{"formula": "LaSc2InN", "sg": "P4/mmm, #123", "xc": "PET-OMat-S (machine-learned potential)", "remark": "doubtful: the cell and its end members may not have kept one structure", "mixing enthalpy with respect to Pm-3m Sc3InN and Pm-3m La3InN [meV per atom]": 143.9}
{"formula": "La5ScIn2N2", "sg": "I4/mmm, #139", "xc": "PET-OMat-S (machine-learned potential)", "remark": "doubtful: the cell and its end members may not have kept one structure", "mixing enthalpy with respect to Pm-3m Sc3InN and Pm-3m La3InN [meV per atom]": 38.71}